With HSE06, we obtain for interstitial N in 3C-SiC (F-43m) (3C polytype, charge 0, spin 1/2, about C2v symmetry, nucleus: Si with 4 C at 1.85 to 1.89 Å, 4.41 Å from the atom with the most spin, mean of 4 alike) (remark: the isotropic part lacks core polarization) a principal ²⁹Si hyperfine value (smallest in size) of -6.90 MHz, a principal ²⁹Si hyperfine value (middle in size) of -6.98 MHz and a principal ²⁹Si hyperfine value (largest in size) of -10.2 MHz.
With B3LYP-D4/C-PCM with no outer waters, we obtain for [Ag(SO4)(H2O)3]- (solvent: water) (distorted tetrahedral, singlet, ligand bound by 1 sulfuryl O; ligand, in any protonation state: sulfate) (remark: a structure keeps a stray imaginary mode) a bond length from Ag to the ligand's sulfuryl O of 2.337 Å, a shortest bond length from Ag to water of 2.319 Å and a longest bond length from Ag to water of 2.522 Å.
Calculations on an In atom (bonded to 5 O at 2.06 to 2.44 Å) in non-crystalline In–Ga–Zn oxide with [In]:[Ga]:[Zn] = 3:2:1 (pristine structure from quench run 2) with HSE06 on r2SCAN geometries (remark: such values missed their lab check, which had only other elements; a learned potential made the glass; the sign means little, as η is near 1) yield a quadrupole coupling C_Q of ¹¹⁵In of 216 MHz.
Calculations on an O atom (neighbours Zn at 2.09 Å (which has 4 O), In at 2.14 Å (4 O), In at 2.15 Å (6 O), In at 2.33 Å (5 O); 2.88 Å from the defect) at an O vacancy (charge +1; the missing O was bonded to 4 In; nearest metals In at 2.1 Å, In at 2.2 Å, In at 2.5 Å, In at 2.6 Å and In at 3.6 Å) in non-crystalline In–Ga–Zn oxide with [In]:[Ga]:[Zn] = 3:1:1 with r2SCAN (remark: not checked against measurements; a learned potential made the glass; the structure isn't a minimum in HSE06; this form is never the stable one in HSE06) yield an isotropic ¹⁷O hyperfine coupling of -35.1 MHz, a principal ¹⁷O hyperfine value (smallest in size) of -23.8 MHz, a principal ¹⁷O hyperfine value (middle in size) of -24.1 MHz and a principal ¹⁷O hyperfine value (largest in size) of -57.4 MHz.
Calculations on a zirconium vacancy defect in ordered Hf0.5Zr0.5O2 (Pc, #7) (polar orthorhombic phase, Hf and Zr in alternate (001) planes, charge -3, spin 1/2, about C1 symmetry, nucleus: Zr with 7 O at 2.01 to 2.28 Å, 2.13 Å from the atom with the most spin) with HSE06 (remark: this charge is never the stable one) yield a quadrupole coupling eQVzz/h of ⁹¹Zr of 28.8 MHz, a field-gradient asymmetry η of 0.52, a net spin on the atom (in its Voronoi cell) of -0.013 electrons, a net s spin on the atom (in its PAW sphere) of -0.003 electrons and a net d spin on the atom (in its PAW sphere) of -0.010 electrons.
Calculations on iron incorporated on the aluminum sublattice in NiAl (Pm-3m, #221) with r2SCAN (remark: not checked against measurements) yield a formation energy relative to that of Fe's most stable site (extreme Ni-rich limit, where a native defect costs no energy) of 0.00 eV, a formation energy relative to that of Fe's most stable site (extreme Al-rich limit, where a native defect costs no energy) of 1.30 eV and a formation energy relative to that of Fe's most stable site (chemical potentials midway between their two extremes) of 0.27 eV.
With r2SCAN, we obtain for InGaZnO4 (R3m) with Y on 25% of the Ga sites (3.1×10²¹ cm⁻³) (crystal with Ga and Zn in separate layers, periodic array of neutral dopants, at the undoped r2SCAN lattice) (remark: not checked against measurements) a mean linear lattice strain if the cell were freed of 1.413 %, a lattice strain along c if the cell were freed of 1.091 %, a lattice strain perpendicular to c if the cell were freed of 1.574 %, a linear lattice strain per dopant density of 4.61 Å³ and a computed change in the band gap from the dopants' lattice strain alone of -0.155 eV.
With rev-vdW-DF2, we obtain for the reaction SiCl2N(C(CH3)(NCH3))(CH3)* → Me-amd* + SiCl2* on Ni/Si-terminated NiSi(010) (axes b < a < c) (Me-amd: N,N'-dimethylacetamidinate) a N-Si distance in the transition state (breaking bond) of 2.49 Å, a magnitude of the transition state's imaginary frequency (rigid slab) of 85 cm-1, a net Bader charge on the adsorbate in the transition state of -0.75 e and a zero-point correction to the forward barrier of 0.00 eV.
With rev-vdW-DF2, we obtain for the H-transfer step from adsorbed CHCHCHC to the Ir(111) surface, CHCHCHC* → CCHCHC* + H* (remark: this method missed its lab check) an activation barrier from the adsorbed reactant of 0.32 eV.
Calculations on atomic O adsorbed on fluorinated rutile GeO2(110), with 5.6 terminal F and 5.6 bridging F per nm² (adsorbate loading of 0.93 per nm²) with RPBE-D3//r2SCAN+rVV10 (remark: not checked against measurements; depends on the slab's thickness) yield an adsorption energy (negative if bound) of -0.08 eV and an adsorption energy (against half a free O2 molecule) of 2.82 eV.
With RPBE//rev-vdW-DF2, we obtain for the bond-breaking step that turns adsorbed CH3CHC into adsorbed CH2CHC plus hydrogen adatom on N/Ti-terminated TiN(100) an activation barrier from the adsorbed reactant of 1.49 eV.
With HISS, we obtain for a vacancy of Zr in monoclinic ZrO2 (P21/c) (net spin 0 μB at charge -2 and 1 μB at charge -3, in a metastable form at charge -3) (remark: one charge is never the lowest (negative U); a lower electronic state was found; one vibration describes it poorly; such values missed their lab check) a Huang Rhys factor (charge -2, from the geometry of charge -3) of 49, an effective phonon energy (charge -2, along the -2/-3 configuration coordinate) of 80 meV and an effective phonon energy (charge -3, along the -2/-3 configuration coordinate) of 38 meV.
Calculations on wz-AlN:Be,Hf with 16.7% Be and 16.7% Hf as percentages of all cation sites (fully relaxed, one Al32Be8Hf8N48 SQS, uniform switching through the layered hexagonal (P6_3/mmc) structure) with r2SCAN (remark: not checked against measurements) yield a switching barrier of 170.3 meV per formula unit, an energy of the reversed state relative to the start, with the dopants left in place of -3.9 meV per formula unit and a spontaneous polarization (half the charge switched along c) of 119.7 μC/cm².
With LAK + Landauer transport, we obtain for the Σ5 (310)[001] symmetric tilt grain boundary in C11b WSi2 (remark: the same calculation in r2SCAN missed its lab check on pure metals' clean boundaries; sensitive to the cell, as the crystal has few channels) a specific resistance of 7.42 fΩ m², a mean electron reflection probability of 48.7 % and a Landauer conductance per area of 0.06573 ×10¹⁵ S/m².
Calculations on an O atom (of a hydroxyl; neighbours Ga at 1.97 Å (which has 4 O), In at 2.14 Å (5 O), Zn at 2.47 Å (4 O); H at 0.981 Å; 0.98 Å from the defect) at interstitial H (charge +1; as a hydroxyl; nearest metals Ga at 2.4 Å, In at 2.7 Å, Zn at 2.9 Å, In at 2.9 Å and Zn at 3.2 Å) in amorphous InGaZnO4 of low density (4.75 g/cm³) with LAK on r2SCAN geometries (remark: such values missed their lab check; a learned potential made the glass; the sign means little, as η is near 1) yield a quadrupole coupling C_Q of ¹⁷O of 6.24 MHz and a field-gradient asymmetry η of 0.94.
Calculations on an O atom (bonded to 5 Zn at 1.92 to 2.31 Å) in amorphous Ga-Zn mixed oxide with a molar Ga-to-Zn ratio of 1:5 (pristine structure from quench run 2) with LAK on r2SCAN geometries (remark: such values missed their lab check; a learned potential made the glass) yield a quadrupole coupling C_Q of ¹⁷O of -1.60 MHz.
Calculations on MoCl5 adsorbed on a full inhibitor layer of 3-hexyne (bound by hexyne → C6H9* + ½ H2; 3.4 per nm²) on clean Co(0001) (surface cell area 1.47 nm², p = 10 Pa) with transition-state theory on r2SCAN+rVV10 (remark: not checked against measurements; each molecule is taken to wait as the bound ion; the adsorbed precursor is ionized, so this holds only at about one per cell; with estimated vibrations) yield a log10 of the equilibrium fractional coverage by the intact molecule, ignoring reactions (400 °C) of -0.4.
Calculations on the gas-phase reaction RhHI2 → RhI + HI with transition-state theory on r2SCAN-D4//PBE0-D3(BJ) (remark: not checked against measurements; the saddle lies below the separated products; a ground state's spin is unsure; spin-orbit coupling is treated only roughly; the program warned about an electronic state; the products need a change of spin) yield a log10 of the high-pressure rate constant in s⁻¹ (200 °C) of -4.3, a log10 of the high-pressure rate constant in s⁻¹ (300 °C) of -0.7 and a log10 of the high-pressure rate constant in s⁻¹ (400 °C) of 1.9.
Calculations on C on O's site next to Mg on Ga's site in β-Ga2O3 (C2/m) (in its lowest form at each charge) with DD-r2SCAN (remark: the pair may not be bound; the supercell may bias an open shell's anisotropy; not checked against measurements) yield a slope of the formation energy with tensile biaxial strain in the (001) plane (charge -2, Fermi level at the valence band top) of -249 meV/% and a slope of the formation energy with tensile strain under uniaxial stress along [100] (charge -2, Fermi level at the valence band top) of -73 meV/%.
With vdW-DF2, we obtain for SiH2(NHtBu)2 adsorbed on Ru(0001), with a full layer of H in fcc hollows (adsorbed as the whole molecule, 0.63 per square nanometre) (remark: not checked against measurements; at best metastable, as a reacted form is lower in r2SCAN+rVV10) an adsorption energy (negative if bound) of 0.40 eV.
With LAK ΔSCF on r2SCAN geometries, we obtain for an O atom (neighbours Zn at 1.86 Å (which has 3 O), In at 2.19 Å (5 O), In at 2.28 Å (5 O), In at 2.47 Å (6 O); 3.86 Å from the defect) at an O vacancy (charge 0; the missing O was bonded to 3 In and 1 Ga; nearest metals In at 1.5 Å, In at 1.9 Å, Ga at 2.4 Å, In at 2.8 Å and Zn at 3.2 Å) in amorphous In-Ga-Zn oxide (In:Ga:Zn = 2:1:1) (remark: not checked against measurements; a learned potential made the glass; includes a lasting rearrangement of the glass) a core-level O 1s binding-energy shift (relative to its element's mean in the defect-free film) of 0.32 eV.
Calculations on gaseous Ru(allyl)Cl(CO)3⁻ (doublet, rearranged, anion of: (allyl)tricarbonylchlororuthenium) with ωB97X-D3(BJ) yield a zero-point energy of 2.610 eV.
Calculations on a Zn atom (bonded to 4 O at 1.88 to 2.05 Å) in non-crystalline In–Ga–Zn oxide with [In]:[Ga]:[Zn] = 3:1:2 (pristine structure from quench run 2) with r2SCAN with semicore states (remark: such values missed their lab check; a learned potential made the glass) yield a quadrupole coupling C_Q of ⁶⁷Zn of -22.4 MHz.
Calculations on the reaction O-H* + HfCp2Me2 → O-Hf(C5H5)2Me* + CH4 (HfCp2Me2 = bis(cyclopentadienyl)dimethylhafnium) at a full inhibitor layer of bis(dimethylamino)dimethylsilane (bound by SiMe2(NMe2)2 + H* → SiC4H12N* + C2H7N; 1.7 per nm²) on a-HfO2 (6.7 OH/nm²) (surface cell area 1.19 nm², p = 10 Pa) with transition-state theory on r2SCAN+rVV10 (remark: not checked against measurements; one patch of a glass that a learned potential made; with estimated vibrations) yield a log10 of the net rate per site in s⁻¹, ignoring competing reactions (150 °C) of -20.3, a log10 of the net rate per site in s⁻¹, ignoring competing reactions (250 °C) of -16.9 and a log10 of the net rate per site in s⁻¹, ignoring competing reactions (350 °C) of -14.6.